BCl₃ adsorbed on GaN(0001) with 3/4 ML F (three F per four top Ga atoms), molecular adsorbate, areal density 0.95 nm⁻² by RPBE-D3//r2SCAN+rVV10 (remark: not checked against measurements; the slab has an unscreened polarization field; a bond of the surface opens) => adsorption energy, negative when adsorption is favourable -1.28 eV
Ni(PF3)4 adsorbed on Al/Ni-terminated NiAl(110) precovered with 4.9 C2H5 per nm², 1.64 nm² cell by r2SCAN+rVV10//rev-vdW-DF2 (remark: the same calculation in rev-vdW-DF2 missed its lab check on clean surfaces) => surface binding energy of the adsorbate, E_b (negative if bound) -0.56 eV, adsorption energy difference from the bare surface (positive if weaker) -0.04 eV
SiHCl₃ on Si-terminated TaSi₂(10-12) with 7.9 preadsorbed CH₃ per nm², supercell area of 1.53 nm² by optB88-vdW//rev-vdW-DF2 (remark: the same calculation in rev-vdW-DF2 missed its lab check on clean surfaces; the surface itself rearranges; the layer has a lower arrangement that the search missed) => surface binding energy of the adsorbate, E_b (negative if bound) -0.49 eV
Si2Cl6 adsorbed on Si-terminated tetragonal MoSi2(112) precovered with 3.2 PF3 per nm², 1.24 nm² cell by rev-vdW-DF2 (remark: this method missed its lab check on clean surfaces; an adsorbed state may be short-lived) => surface binding energy of the adsorbate, E_b (negative if bound) -0.59 eV, adsorption energy difference from the bare surface (positive if weaker) -0.01 eV
MoO2(acac)2 adsorbed on Mo(110) precovered with 4.6 NH per nm², 1.75 nm² cell, acac: acetylacetonate by r2SCAN+rVV10//rev-vdW-DF2 (remark: the same calculation in rev-vdW-DF2 missed its lab check on clean surfaces) => surface binding energy of the adsorbate, E_b (negative if bound) -6.15 eV
O₃ on C₂H₅-precovered Ru(0001) (4.9 C₂H₅/nm²), supercell area of 1.02 nm² by RPBE//rev-vdW-DF2 (remark: the same calculation in rev-vdW-DF2 missed its lab check on clean surfaces; includes a transfer of charge that depends on the cell, and is probably overstated; an adsorbed state may be short-lived; only a state on top of the layer, and a chemisorbed one may have been missed; it may split as it lands; the layer has a lower arrangement that the search missed; the search may have missed a lower arrangement of the layer) => surface binding energy of the adsorbate, E_b (negative if bound) -0.41 eV
SiMe3(NHSiMe3) adsorbed on fluorinated rutile TiO2(110), with 5.2 terminal F and 5.2 bridging F per nm², molecular adsorbate, areal density 0.87 nm⁻² by RPBE-D3//r2SCAN+rVV10 (remark: not checked against measurements; the gap nearly closes, so it's sensitive to the cell and method; depends on the slab's thickness; the surface is metastable, as it has a lower form; at best metastable, as a reacted form is lower in r2SCAN+rVV10) => adsorption energy, negative when adsorption is favourable -0.84 eV
RhCl(PF₃)₂(ads) on B-precovered Rh(111) with an B areal density of 23.5 × 10^14 cm⁻², supercell area of 1.57 nm² by rev-vdW-DF2 (remark: this method missed its lab check on clean surfaces; the surface itself rearranges; a bond is so stretched that an adsorbate may be little more than its pieces; the layer rearranges into a higher form than its reference, and a lower one may exist; it may split as it lands; the layer has a lower arrangement that the search missed; the search may have missed a lower arrangement of the layer) => surface binding energy of the adsorbate, E_b (negative if bound) -4.15 eV
MeOH adsorbed on GaAs(100)-(2×2), ending in As dimers with one H each, molecular adsorbate, areal density 0.78 nm⁻² by RPBE-D3//r2SCAN+rVV10 (remark: not checked against measurements) => adsorption energy, negative when adsorption is favourable -0.34 eV
SiH2(NHtBu)2 adsorbed on bare β-Si3N4(0001), molecular adsorbate, areal density 0.67 nm⁻² by rev-vdW-DF2//r2SCAN+rVV10 (remark: not checked against measurements; partly dissociated, with a bond stretched by over 18%; the surface is metastable, as it has a lower form; at best metastable, as a reacted form is lower in r2SCAN+rVV10) => adsorption energy, negative when adsorption is favourable -5.22 eV
HF adsorbate on RhSi(011) in the MnP structure type (axis setting b < a < c), Si-terminated and precovered with 10.1 F atoms per nm², supercell area of 1.58 nm² by optB88-vdW//rev-vdW-DF2 (remark: the same calculation in rev-vdW-DF2 missed its lab check on clean surfaces; the surface itself rearranges; the layer rearranges into a lower form than its reference; the layer has a lower arrangement that the search missed; may include a further rebuilding of the surface) => surface binding energy of the adsorbate, E_b (negative if bound) -0.42 eV, adsorption energy difference from the bare surface (positive if weaker) -0.09 eV
adsorbed methanol (MeOH) on the bare (100) facet of ZrN, molecular adsorbate, areal density 0.73 nm⁻² by rev-vdW-DF2 (remark: the same calculation in r2SCAN+rVV10 missed its lab check; the program warned about an electronic state) => adsorption energy, negative when adsorption is favourable -0.82 eV